Q: What does PET-OMAD-S (machine-learned potential) give for SnSi2C3 in P3m1?
A: The lowest zone-centre optic mode frequency (negative when imaginary) is 124.0 cm^-1.